{"compound": "cubic nickel indium antimonide Ni6InSb", "space_group": "Fm-3m", "method": "r2SCAN", "remark": "metallic, and in good metals electrons carry most of the heat", "Debye average elastic wave velocity (vm) [km/s]": 3.18, "fastest elastic wave speed in any crystal direction [km/s]": 5.75, "slowest speed of sound in any crystal direction [km/s]": 2.35, "Zac (polycrystalline) [MRayl]": 53.2, "Cahill–Watson–Pohl κL,min at T = 300 K [W/(m·K)]": 1.01}